Calculated properties

orthorhombic Ti2ZrBa3O9 in Amm2, neutral missing Ba atom (site 1 of 2), 30-atom cell by PBEsol (remark: doubtful: the moment doesn't fit the electron count, so bands are partly filled on this k-mesh) -> net spin moment of the cell 1.437 μB, largest spin moment on one atom 0.135 μB
rock-salt CaTe in Fm-3m, (001) surface, 15.7 Å film by PBEsol -> mean distance to the nearest neighbour 3.115 Å, distance between the film's outermost nuclei 12.76 Å, shortest distance between two atoms 3.067 Å
monoclinic Al2GaN2As(100) surface in P21, 10.3 Å film by PBE -> electron affinity 3.91 eV
rhombohedral lanthanum molybdenum sulfide in R-3, Se substituting for S (4-fold site), 1 in 16 by PBE (remark: doubtful) -> density of states within about 0.4 eV of the Fermi level 0.302 states/eV per atom
Ga2AlPAs2 in P3m1, (11-20) surface, 4.0 Å film by PBEsol -> mean distance to the nearest neighbour 2.349 Å, distance between the film's outermost nuclei 2.555 Å, shortest distance between two atoms 2.296 Å
BaSrSn2O4 in P21 by SevenNet-l3i5+D3(BJ) (machine-learned potential) -> shear modulus (Hill average) 21.35 GPa, Young's modulus (Hill average) 55.18 GPa, highest zone-centre vibration of the computed cell 467.8 cm⁻¹, energy of mixing from BaSnO2 and SrSnO2 in the P21/c structure 12.98 meV/atom, Poisson's ratio (Hill average) 0.292, longitudinal speed of sound in a polycrystal 3.524 km/s
trigonal ordered CdS0.5Se0.5(11-20) surface in P3m1, 6.4 Å film by PBE -> electron affinity 4.11 eV
BaSi6N8O in Imm2, neutral Si interstitial, 32-atom cell, from the pure elements by r2SCAN -> formation energy 5.11 eV
monoclinic Al3PAs2 in Cm by PET-OMAD-S (machine-learned potential) -> volume 22.0 Å³ per atom
hexagonal MoSTe in P63mc, Sb substituting for Mo, 1 in 8 by PBE+D3(BJ) -> substitution energy 3.86 eV
orthorhombic ordered NbAs0.5P0.5(010) surface in Imm2, 6.8 Å film by PBEsol -> surface energy 2.67 J/m²
monoclinic ordered PbZr0.5Ti0.5O3 in Pm, F substituting for O (next to 2 Zr), 1 in 18 by PBE -> lattice constant a 4.384 Å, lattice constant b 8.096 Å, lattice constant c 4.062 Å, mean distance from the doped site to its 2 nearest neighbours 2.391 Å, change in volume per atom 0.521 %
rhombohedral Si2CGe in R3m by PBEsol -> density of states within about 0.4 eV of the Fermi level 0.215 states/eV per atom
rhombohedral ordered Cd0.5Zn0.5Se0.5Te0.5 in R3m by PBEsol -> lattice constant a 4.289 Å, lattice constant c 20.98 Å
orthorhombic ordered Mg0.25Cd0.5Zn0.25S in Amm2 by PBE -> transverse speed of sound in a polycrystal 2.042 km/s, elastic Debye temperature 234.6 K
monoclinic ordered In0.5Ga0.5Se in Cm, nanosheet, 1 layer by PET-OMAD-S+D3(BJ) (machine-learned potential) -> formation energy -0.36 eV per atom